First-principles data

1. LaIrIn₂ (Cmcm, orthorhombic), Sr at infinite dilution: r2SCAN meta-GGA (remark: it replaces La; with a chemical potential of -1.57 eV for the replaced atom) heat of solution from its element -0.95 eV
2. (112) SmAg₂Si₂ surface (I4/mmm, tetragonal), terminated by Si over SmAg₂: r2SCAN meta-GGA surface energy 1.18 J/m²
3. Cu₂InBSe₄ (I-4, tetragonal), magnesium atom occupying an indium lattice site (Mg(In)), optimal growth conditions for forming the defect: r²SCAN with HSE06 band edges formation energy with Fermi level at valence band top (charge 0) 0.64 eV, formation energy with Fermi level at valence band top (charge -1) 0.72 eV
4. Cu₂ZnGeTe₃S (Cm, monoclinic), fluorine atom occupying a tellurium lattice site (F(Te)), Wyckoff 2a (0.61, 0, 0.2), at the chemical potential limit that most favors the defect: r²SCAN+rVV10 with HSE06 band edges formation energy with Fermi level in mid gap 1.49 eV
5. (100) Er₅Mg₂₄ surface (I-43m, cubic), terminated by 4 Mg over 4 Mg and 2 Er: r2SCAN meta-GGA work function 3.67 eV
6. 6H-ZnSe (P63mc), (21-30) surface, ending in half a plane of ZnSe over ZnSe, from the bulk band edges: HSE06 hybrid DFT electron affinity 3.87 eV [expt.: ZnSe (F-43m): electron affinity 4.09 eV (approximate value)]
7. (001) Y₅Al₄ surface (C2/m, monoclinic), terminated by half a layer of Y over Al: r2SCAN meta-GGA outer atoms move out from slab middle (Y) -0.10 Å
8. zircon-type ZrSiO₄, Clᵢ migration, q = -1: RPA+ on HSE06's orbitals (remark: In r2SCAN a form with the displaced host atom further from the guest, or the host further rearranged, lies up to 0.5 eV below the lowest compact form; this method missed its lab check) migration barrier (along [0 0 1]) 0.06 eV
9. (100) CuAlTeO₆ surface (P4₂nm, tetragonal), terminated by 3 O over CuAlTe, pattern: 2 of 2 that end so, from the bulk band edges: HSE06 hybrid DFT electron affinity 6.85 eV
10. sillenite Bi₁₂TiO₂₀, titanium-site vacancy (V(Ti)): r²SCAN with HSE06 band edges (remark: further charges may be stable) transition level above valence band (+1/-4) 1.28 eV, transition level below conduction band (+1/-4) 2.25 eV
11. hafnium oxysulfide (HfOS) (P2₁3, cubic), hafnium self-interstitial (Hfᵢ): HSE06 hybrid DFT transition level above valence band (+4/+3) 1.13 eV, transition level below conduction band (+4/+3) 2.88 eV, transition level above valence band (+3/+2) 2.03 eV, transition level below conduction band (+3/+2) 1.99 eV, transition level above valence band (+2/+1) 2.97 eV, transition level below conduction band (+2/+1) 1.05 eV
12. (10-10) Cu₂GaCrO₄ surface (P-3m1, trigonal), terminated by CuO₂ over GaCr: r²SCAN+U filled surface states above valence top 0.31 eV, tensile surface stress averaged over directions 1.3 N/m
13. Cu₂ZrTe₃ (P2₁/m, monoclinic): HSE06 hybrid DFT calculated layer band gap 0.50 eV
14. zinc-blende cadmium telluride, Inᵢ migration, q = +3: HSE06 hybrid DFT (remark: In r2SCAN a form with the displaced host atom further from the guest, or the host further rearranged, lies up to 0.6 eV below the lowest compact form) migration barrier (in all three dimensions) 0.96 eV
15. TlNdS₂ (R-3m, rhombohedral), magnesium atom occupying a neodymium lattice site (Mg(Nd)): r²SCAN+rVV10 with HSE06 band edges (remark: 4f levels left out) transition level above valence band (0/-1) 0.01 eV, transition level below conduction band (0/-1) 2.15 eV
16. 3C-SiC (F-43m), Cu on C's site, in the growth that favours it most: r²SCAN with HSE06 band edges (remark: further charges may be stable) formation energy with Fermi level at valence band top (charge +3) 1.77 eV, formation energy with Fermi level at valence band top (charge +2) 2.80 eV, formation energy with Fermi level at valence band top (charge 0) 6.08 eV, formation energy with Fermi level at valence band top (charge -1) 8.73 eV